Simulation summary

Crystal, Symmetry, System, experimental value, Functional, Calculated VBM–CBM gap [eV]
orthorhombic VW4, "Fmmm, #69", -, -, DFT-PBEsol, 0.00
orthorhombic Cd4SeTe3, "Pmm2, #25", (100)-plane biaxial strain: -1.5%, -, HSE06@PBE, 1.23
trigonal InGaP2, "P3m1, #156", (0001)-plane biaxial strain: -1.6%, InGaP2 (phase not stated): band gap = 1.83 eV (p-type layer in tandem cell), HSE06@PBE, 1.54
orthorhombic RuNbO4, "Cmmm, #65", (001)-plane biaxial strain: +2%, -, DFT (r2SCAN), 0.00
monoclinic PbGeSb2TeSe4, "Cm, #8", -, -, DFT-PBE, 0.24
CdSnO2, P4/nmm, -, -, r2SCAN+D3(BJ), 1.04
Ta2Cr3NbC6, Pmmm, "+1.5% uniaxial strain along [010], other dimensions held", -, DFT-PBEsol, 0.00
Ga3AlP2Sb2, Fmm2, -, -, HSE06@PBE, 0.81
monoclinic HfW2TiO8, "P2/m, #10", (001)-plane biaxial strain: +1.2%, -, DFT (r2SCAN), 0.00
rhombohedral In3GaAs2Sb2, "R3m, #160", uniaxial strain ∥ [11-20]: +0.5%, -, DFT-PBE, 0.00
trigonal NbMo3C2N2, "P3m1, #156", uniaxial strain ∥ [11-20]: +1.6%, -, optB86b-vdW, 0.00
tetragonal K2ClBr, "P4/mmm, #123", pressurized to 1.5 GPa, -, B3LYP, 6.38
rhombohedral CdHgZr2S6, "R32, #155", (0001)-plane biaxial strain: -1.6%, -, DFT (LDA), 0.68
zincblende indium antimonide, "F-43m, #216", uniaxial strain ∥ [110]: -1%, "unstrained InSb (zincblende, F-43m): band gap = 0.17 eV (300 K)", DFT-PBE, 0.00
rhombohedral SbInSeTe2, "R3m, #160", -, -, DFT (LDA), 0.00
monoclinic SnGeSiN4, "Cm, #8", -, -, DFT-PBEsol, 1.11